When substitutional chromium on the silicon site (CrSi) in 4H-silicon carbide (polytype 4H, quasicubic (k) Si lattice site, defect charge -1, total spin 3/2, point group ≈ Cs) is calculated with r²SCAN on HSE06 geometries, the sum of C atomic spin populations is 0.03 electrons, the sum of Cr atomic spin populations is 2.71 electrons and the sum of Si atomic spin populations is 0.27 electrons.

When substitutional copper (CuC) in cubic diamond (carbon) (charge -1, spin 1, about C2v symmetry) is calculated with DD-PBE0 on HSE06 geometries, the sum of C atomic spin populations is 1.41 electrons and the sum of Cu atomic spin populations is 0.59 electrons.

We ran DD-PBE0 on HSE06 geometries on a carbon interstitial defect (C_i) in beta-silicon nitride (q = +1, S = 1/2, approximately C1 symmetry) and found that its sum of C atomic spin populations is 0.67 electrons, its sum of N atomic spin populations is 0.21 electrons and its sum of Si atomic spin populations is 0.12 electrons.

When the complex formed by substitutional germanium on the silicon site and substitutional carbon on the oxygen site (GeSi–CO) in alpha-quartz silica (P3221) (Q = 0, S = 1, ~C1) is calculated with PBEsol on HSE06 geometries, the sum of C atomic spin populations is 1.66 electrons, the sum of Ge atomic spin populations is 0.04 electrons, the sum of O atomic spin populations is 0.24 electrons and the sum of Si atomic spin populations is 0.06 electrons.

When the complex formed by substitutional sulfur and substitutional carbon (SSi–CSi) in diamond cubic silicon (spin-1/2 defect with charge +1 in a roughly C_3v configuration) is calculated with HSE06 (remark: sensitive to the k-mesh), the sum of C atomic spin populations is 0.60 electrons, the sum of S atomic spin populations is 0.02 electrons and the sum of Si atomic spin populations is 0.38 electrons.